First-principles data

| Crystal | Symmetry | Case | Method | Remark | Electron band mass [mₑ] | measured |
|---|---|---|---|---|---|---|
| Al2BiLaO6 | R32 | - | PBEsol | - | 0.32 | - |
| 21R-SiC | R3m | +3% uniaxial strain along [1-100] | PBE | - | 0.42 | unstrained SiC (phase not stated): electron mass 0.6 m_e (mean value) |
| Ag2Ta8O21 | C2/m | - | LAK | doubtful | 1.87 | - |
| K2O3Si | Cmc21 | - | PBE | - | 0.47 | - |
| GeO4Zr | P-4m2 | - | PW91 | - | 0.25 | - |
| Ag2Br6Sn | Fm-3m | - | PW91 | - | 0.46 | - |
| scheelite-type GeHfO4 | - | strained +2.25% in shear between [100] and [001] | r²SCAN | doubtful: the result may have an error that comes from the set-up or the analysis | 0.78 | - |
| Ge5SiN8 | I-4 | - | PBE | - | 0.26 | - |
| AlGa3N8Y4 | P-4 | - | PBE | - | 0.30 | - |
| AgLiP2S6 | C2 | -0.5% isotropic strain within the (010) plane | PBEsol | - | 1.74 | - |
| S2SeSn4Te | Pm | - | revTPSS | - | 0.25 | - |
| Ge3O8Si | C2/m | strained +2.25% in shear between [100] and [010] | PBEsol | - | 0.29 | - |
| Li2W2O7 | P-1 | +2% biaxial strain in the (001) plane | r²SCAN | - | 3.59 | - |
| GeO6Si2 | C222 | -0.8% isotropic strain within the (001) plane | PBE | - | 0.54 | - |
| GeMg4N8Si3 | P1 | - | r²SCAN | - | 0.34 | - |
| Pb2ZrSnO6 | Pmm2 | - | PBE | - | 0.46 | - |
| phosgenite-type Br2CO3Pb2 | - | - | LAK | - | 0.53 | - |
| Ge5Pb3S3Se5 | - | 2D sheet, fixed Sn3Ge5S3Se5 cell | optB88-vdW | - | 0.54 | - |
| Al3As2Sb | I-4m2 | ε_[001] = -1.5%, uniaxial | PBE | - | 0.12 | - |
| As2Ga3N | Cc | fixed Ga3P2N cell | PBEsol | - | 0.08 | - |
| GeLi2MgO4 | C2/m | - | r²SCAN | - | 0.44 | - |
| GaH2O4Y | Pm | - | PBE | - | 0.39 | - |
| SZn | P3m1 | -3.6% strain along [0001], no Poisson relaxation | PBEsol | - | 0.18 | unstrained SZn (phase not stated): electron mass 0.27 m_e (300 K, zincblende and wurtzite not distinguished) |
| O9Pb3Ti2Zr | Pmm2 | +1% isotropic strain within the (001) plane | PBEsol | doubtful | 1.07 | - |